Crystal & Space group & Case & Functional & Remark & Formation energy [eV] \\
\hline
Ge3Si3N8 & P-6 & neutral Si interstitial, 28-atom cell, from the pure elements & DFT-LDA & doubtful: it includes the strain energy of another functional's geometry & 1.95 \\
ordered AlP0.125As0.625Sb0.25 & No. 8 & neutral Al vacancy (VAl) (site 4 of 8), 32-atom cell, from the pure elements & DFT (PBEsol) & doubtful & 2.90 \\
RuPt14Pd & No. 123 & neutral Pt vacancy (VPt) (site 5 of 5), 32-atom cell, from the pure elements & PET-MAD-S 1.6 (machine-learned potential) & - & 0.92 \\
Hf6PtIn2 & No. 189 & neutral In self-interstitial (In_i), 27-atom cell, from the pure elements & r2SCAN+D3(BJ)-ATM+SOC & doubtful: it includes the strain energy of another functional's geometry & 3.37 \\
CaCu8As4 & No. 87 & neutral As antisite on the Cu site (AsCu) (9-fold site), 26-atom cell, from the pure elements & DFT (PBEsol) & doubtful: it relaxed to a cell whose proportions differ from the given one's by over 8% & 1.17 \\
NbMo2Pt4Al4 & Cm & neutral Mo vacancy (next to 6 Al and 6 Pt), 33-atom cell, from the pure elements & PET-OMat-S (machine-learned potential) & - & 0.59 \\
Ga2Al5Sb7 & No. 160 & neutral Sb vacancy (VSb) (site 7 of 7), 42-atom cell, from the pure elements & DFT (PBEsol) & - & 3.29 \\
In5Al2P4Sb3 & No. 8 & neutral Al self-interstitial (Al_i), 42-atom cell, from the pure elements & LAK & doubtful: it includes the strain energy of another functional's geometry & 2.98 \\
LaCo2BP & I4mm & neutral Co vacancy, 25-atom cell, from the pure elements & r2SCAN+rVV10 & - & 1.98 \\
YZr2Cu9 & R-3m & neutral Y-on-Zr antisite, 36-atom cell, from the pure elements & DFT (PBEsol) & - & 0.00 \\
ZrAuGe2 & P4/mmm & neutral Ge-on-Au antisite, 32-atom cell, from the pure elements & r2SCAN+SOC & doubtful: it includes the strain energy of another functional's geometry & 0.81 \\
ordered In0.375Al0.625P0.125As0.875 & No. 160 & neutral As vacancy (VAs) (site 1 of 7), 48-atom cell, from the pure elements & r2SCAN meta-GGA & - & 4.57 \\
Mg3Y3PtCuAl & No. 143 & neutral Al antisite on the Mg site (AlMg), 27-atom cell, from the pure elements & HSE06 hybrid DFT & doubtful: it includes the strain energy of another functional's geometry & -0.75 \\
Ta3S2 & No. 139 & neutral C interstitial defect (C_i), 25-atom cell, from the pure elements & r2SCAN meta-GGA & doubtful: it includes the strain energy of another functional's geometry & 1.99 \\
Pd5Ag2Bi & C2/m & neutral Bi-on-Ag antisite, 32-atom cell, from the pure elements & HSE06 hybrid DFT & doubtful: it includes the strain energy of another functional's geometry & -0.67 \\
TaPt3Se8 & No. 164 & neutral Se vacancy (VSe) (site 2 of 4), 36-atom cell, from the pure elements & rVV10 & - & 1.62 \\